Simulation summary

rock-salt KBr [Fm-3m]
functional: PBE
bulk modulus: 14 GPa
experimental value: bulk modulus = 15 GPa

GaAl<sub>2</sub>SbP<sub>2</sub> [P3m1, no. 156]
functional: PET-OMat-S+D3(BJ) (machine-learned potential)
bulk modulus: 68 GPa

intermetallic TaAl<sub>2</sub> [P6/mmm, no. 191]
functional: PBEsol
bulk modulus: 146 GPa

D022 VAl<sub>3</sub>
functional: PET-OMAD-S (machine-learned potential)
bulk modulus: 116 GPa

intermetallic AlCu [R-3m, no. 166]
functional: PET-OMAD-S (machine-learned potential)
bulk modulus: 120 GPa

TaSiGe<sub>2</sub> [R-3m, no. 166]
functional: PBEsol
bulk modulus: 115 GPa

titanium molybdenum germanide (TiMoGe<sub>2</sub>) [P4mm, no. 99]
functional: PET-MAD-S 1.6 (machine-learned potential)
bulk modulus: 144 GPa

Li<sub>4</sub>ClF<sub>3</sub> [Pm-3m, no. 221]
functional: PBEsol
bulk modulus: 55 GPa

Si2GeSn [P-4m2]
functional: PBEsol
bulk modulus: 69 GPa

magnesium zinc telluride (MgZnTe<sub>2</sub>) [P-4m2, no. 115], -3% equibiaxial strain in (001)
functional: PBEsol
bulk modulus: 48 GPa

hcp Hf [P6<sub>3</sub>/mmc, no. 194]
functional: PBEsol
bulk modulus: 115 GPa
experimental value: bulk modulus = 108.9 GPa (298 K)

ScAlN2 [P4/mmm], +2.4% uniaxial strain along [110]
functional: PBEsol
bulk modulus: 214 GPa

hcp Re [P6<sub>3</sub>/mmc, no. 194]
functional: PBEsol
bulk modulus: 402 GPa
experimental value: bulk modulus = 368 GPa

face-centered cubic Ti
functional: EAM (force field)
bulk modulus: 99 GPa
experimental value: Ti (P63/mmc): bulk modulus = 105.1 GPa (300 K)

rock salt LaP
functional: PBEsol
bulk modulus: 78 GPa
experimental value: bulk modulus = 67 GPa

Cd2ZnTe3 [I-4m2]
functional: PBEsol
bulk modulus: 44 GPa